TiO(IO3)2 (Cmc21), at 300 K | r2SCAN+rVV10 | cubic force at classical thermal amplitudes (% of harmonic) 16 | percentage share of four-phonon interactions in the scattering of heat-conducting phonons 12 | off-diagonal contribution to lattice thermal conductivity in percent 11
cubic NaDyPd6O8 (Pm-3, cubic), at a temperature of 600 K | DFT-r2SCAN | cubic force at classical thermal amplitudes (% of harmonic) 22 | percentage share of four-phonon interactions in the scattering of heat-conducting phonons 18 | off-diagonal contribution to lattice thermal conductivity in percent 8
beta-FeSe (P4/nmm), at 300 K | r2SCAN+rVV10 | cubic force at classical thermal amplitudes (% of harmonic) 21 | percentage share of four-phonon interactions in the scattering of heat-conducting phonons 35 | off-diagonal contribution to lattice thermal conductivity in percent 1
tetragonal ErSF (P4/nmm, tetragonal), at a temperature of 300 K | DFT-r2SCAN | cubic force at classical thermal amplitudes (% of harmonic) 13 | percentage share of four-phonon interactions in the scattering of heat-conducting phonons 6 | off-diagonal contribution to lattice thermal conductivity in percent 4
monoclinic Tl3Ca2USe6 (C2/m, monoclinic), at a temperature of 300 K | r2SCAN+rVV10 | cubic force at classical thermal amplitudes (% of harmonic) 20 | percentage share of four-phonon interactions in the scattering of heat-conducting phonons 15 | off-diagonal contribution to lattice thermal conductivity in percent 11
trigonal BiPtAlO6 (P-31c, trigonal), at a temperature of 300 K | DFT-r2SCAN | cubic force at classical thermal amplitudes (% of harmonic) 14 | percentage share of four-phonon interactions in the scattering of heat-conducting phonons 2 | off-diagonal contribution to lattice thermal conductivity in percent 2
NaNiH3 (Pm-3m), at 300 K | DFT-r2SCAN | cubic force at classical thermal amplitudes (% of harmonic) 21 | percentage share of four-phonon interactions in the scattering of heat-conducting phonons 11 | off-diagonal contribution to lattice thermal conductivity in percent 1
tetragonal Ag2BeGeSe4 (I-4, tetragonal), at a temperature of 300 K | DFT-r2SCAN | cubic force at classical thermal amplitudes (% of harmonic) 21 | percentage share of four-phonon interactions in the scattering of heat-conducting phonons 31 | off-diagonal contribution to lattice thermal conductivity in percent 16
trigonal MgCd2O3 (P-3m1, trigonal), at a temperature of 300 K | DFT-r2SCAN | cubic force at classical thermal amplitudes (% of harmonic) 19 | percentage share of four-phonon interactions in the scattering of heat-conducting phonons 7 | off-diagonal contribution to lattice thermal conductivity in percent 7
tetragonal Rb2PdF4 (P4/mmm, tetragonal), at a temperature of 300 K | DFT-r2SCAN | cubic force at classical thermal amplitudes (% of harmonic) 25 | percentage share of four-phonon interactions in the scattering of heat-conducting phonons 19 | off-diagonal contribution to lattice thermal conductivity in percent 14
Ba2CuF6 (Cmce), at 300 K | DFT-r2SCAN | cubic force at classical thermal amplitudes (% of harmonic) 22 | percentage share of four-phonon interactions in the scattering of heat-conducting phonons 27 | off-diagonal contribution to lattice thermal conductivity in percent 38
Na3BiO4 (P2/c), at 600 K | DFT-r2SCAN | cubic force at classical thermal amplitudes (% of harmonic) 26 | percentage share of four-phonon interactions in the scattering of heat-conducting phonons 18 | off-diagonal contribution to lattice thermal conductivity in percent 27
monoclinic KNaMg2Si4O10F2 (C2/m, monoclinic), at a temperature of 300 K | DFT-r2SCAN | cubic force at classical thermal amplitudes (% of harmonic) 14 | percentage share of four-phonon interactions in the scattering of heat-conducting phonons 16 | off-diagonal contribution to lattice thermal conductivity in percent 10
tetragonal PrPS4 (I4_1/acd, tetragonal), at a temperature of 600 K | DFT-r2SCAN | cubic force at classical thermal amplitudes (% of harmonic) 23 | percentage share of four-phonon interactions in the scattering of heat-conducting phonons 12 | off-diagonal contribution to lattice thermal conductivity in percent 22
orthorhombic CuCo3Sn2S8 (Imm2, orthorhombic), at a temperature of 300 K | DFT-r2SCAN | cubic force at classical thermal amplitudes (% of harmonic) 17 | percentage share of four-phonon interactions in the scattering of heat-conducting phonons 4 | off-diagonal contribution to lattice thermal conductivity in percent 3
trigonal MnRhTeO6 (P-31c, trigonal), at a temperature of 600 K | r2SCAN+U | cubic force at classical thermal amplitudes (% of harmonic) 20 | percentage share of four-phonon interactions in the scattering of heat-conducting phonons 5 | off-diagonal contribution to lattice thermal conductivity in percent 9
monoclinic Ni5O8 (C2/m, monoclinic), at a temperature of 600 K | r2SCAN+U | cubic force at classical thermal amplitudes (% of harmonic) 19 | percentage share of four-phonon interactions in the scattering of heat-conducting phonons 5 | off-diagonal contribution to lattice thermal conductivity in percent 3
monoclinic As2O3 (arsenious oxide) (P2_1, monoclinic), at a temperature of 300 K | r2SCAN+rVV10 | cubic force at classical thermal amplitudes (% of harmonic) 15 | percentage share of four-phonon interactions in the scattering of heat-conducting phonons 33 | off-diagonal contribution to lattice thermal conductivity in percent 19
Ba4Y2Cu6O13 (Pmmm), at 300 K | DFT-r2SCAN | cubic force at classical thermal amplitudes (% of harmonic) 19 | percentage share of four-phonon interactions in the scattering of heat-conducting phonons 14 | off-diagonal contribution to lattice thermal conductivity in percent 16
Ba2Pt3O8 (R-3m), at 600 K | DFT-r2SCAN | cubic force at classical thermal amplitudes (% of harmonic) 19 | percentage share of four-phonon interactions in the scattering of heat-conducting phonons 6 | off-diagonal contribution to lattice thermal conductivity in percent 7
monoclinic CaTa2O3(PO4)2 (C2/c, monoclinic), at a temperature of 600 K | DFT-r2SCAN | cubic force at classical thermal amplitudes (% of harmonic) 18 | percentage share of four-phonon interactions in the scattering of heat-conducting phonons 17 | off-diagonal contribution to lattice thermal conductivity in percent 39
orthorhombic Cs2Se (dicesium selenide) (Pnma, orthorhombic), at a temperature of 300 K | r2SCAN+rVV10 | cubic force at classical thermal amplitudes (% of harmonic) 28 | percentage share of four-phonon interactions in the scattering of heat-conducting phonons 18 | off-diagonal contribution to lattice thermal conductivity in percent 27
Zr2N2S (P63/mmc), at 300 K | DFT-r2SCAN | cubic force at classical thermal amplitudes (% of harmonic) 13 | percentage share of four-phonon interactions in the scattering of heat-conducting phonons 3 | off-diagonal contribution to lattice thermal conductivity in percent 1
CoIn2SnO6 (R3), at 300 K | r2SCAN+U | cubic force at classical thermal amplitudes (% of harmonic) 15 | percentage share of four-phonon interactions in the scattering of heat-conducting phonons 4 | off-diagonal contribution to lattice thermal conductivity in percent 3
orthorhombic WO2F2 (tungsten dioxydifluoride) (Cmcm, orthorhombic), at a temperature of 300 K | r2SCAN+rVV10 | cubic force at classical thermal amplitudes (% of harmonic) 14 | percentage share of four-phonon interactions in the scattering of heat-conducting phonons 15 | off-diagonal contribution to lattice thermal conductivity in percent 4
orthorhombic Y3MnO6 (Cmc2_1, orthorhombic), at a temperature of 600 K | r2SCAN+U | cubic force at classical thermal amplitudes (% of harmonic) 21 | percentage share of four-phonon interactions in the scattering of heat-conducting phonons 18 | off-diagonal contribution to lattice thermal conductivity in percent 38
monoclinic NdP5 (P2_1/m, monoclinic), at a temperature of 600 K | DFT-r2SCAN | cubic force at classical thermal amplitudes (% of harmonic) 23 | percentage share of four-phonon interactions in the scattering of heat-conducting phonons 7 | off-diagonal contribution to lattice thermal conductivity in percent 5
monoclinic Ga2Si2O7 (P2_1/c, monoclinic), at a temperature of 600 K | DFT-r2SCAN | cubic force at classical thermal amplitudes (% of harmonic) 18 | percentage share of four-phonon interactions in the scattering of heat-conducting phonons 11 | off-diagonal contribution to lattice thermal conductivity in percent 13
tetragonal Ga2SeS2 (I4_1md, tetragonal), at a temperature of 600 K | r2SCAN+rVV10 | cubic force at classical thermal amplitudes (% of harmonic) 25 | percentage share of four-phonon interactions in the scattering of heat-conducting phonons 30 | off-diagonal contribution to lattice thermal conductivity in percent 8
monoclinic Sr2NdSbO6 (P2_1/c, monoclinic), at a temperature of 300 K | DFT-r2SCAN | cubic force at classical thermal amplitudes (% of harmonic) 15 | percentage share of four-phonon interactions in the scattering of heat-conducting phonons 12 | off-diagonal contribution to lattice thermal conductivity in percent 16
BaCuSi2O6 (I41/acd), at 600 K | DFT-r2SCAN | cubic force at classical thermal amplitudes (% of harmonic) 20 | percentage share of four-phonon interactions in the scattering of heat-conducting phonons 26 | off-diagonal contribution to lattice thermal conductivity in percent 62
chalcopyrite In0.5Ga0.5Sb, at a temperature of 300 K | r2SCAN+rVV10 | cubic force at classical thermal amplitudes (% of harmonic) 18 | percentage share of four-phonon interactions in the scattering of heat-conducting phonons 16 | off-diagonal contribution to lattice thermal conductivity in percent 1